* AlW2Mo3 in Pm, +2% biaxial strain in the (100) plane, other dimensions held: EAM (force field) energy relative to the unstrained cell 20.63 meV/atom, mean in-plane stress, positive in tension 9.864 GPa
* ordered Ge0.375Si0.625 in No. 25, (001) biaxial strain, ε = +4.5%: DFT (PBEsol) energy relative to the unstrained cell 36.83 meV/atom, mean in-plane stress, positive in tension 5.859 GPa
* Mg3HgS2Se2 in No. 156, (11-20) biaxial strain, ε = -3%: MACE-MPA-0 (machine-learned potential) energy relative to the unstrained cell 10.05 meV/atom, mean in-plane stress, positive in tension -1.963 GPa
* KCsTeCl6 in No. 216, under uniaxial strain of -2% in the [110] direction: DFT (PBE) energy relative to the unstrained cell 1.001 meV/atom, uniaxial stress, positive in tension -0.313 GPa
* antifluorite sodium monosulfide, (001) biaxial strain, ε = +0.5%: PET-OMat-S+D3(BJ) (machine-learned potential) energy relative to the unstrained cell 0.220 meV/atom, mean in-plane stress, positive in tension 0.312 GPa
* AlN in F-43m, +0.8% biaxial strain in the (110) plane: PBE+D3 energy relative to the unstrained cell 1.889 meV/atom, mean in-plane stress, positive in tension 3.583 GPa
* Sb2S3, sheet, +2.25% biaxial strain in its plane: DFT (PBEsol) energy relative to the unstrained cell 3.576 meV/atom, mean in-plane stress, positive in tension 0.754 N/m
* Sn2SiGeSe8, sheet, +4.8% biaxial strain in its plane: DFT (PBE) energy relative to the unstrained cell 43.60 meV/atom, mean in-plane stress, positive in tension 3.247 N/m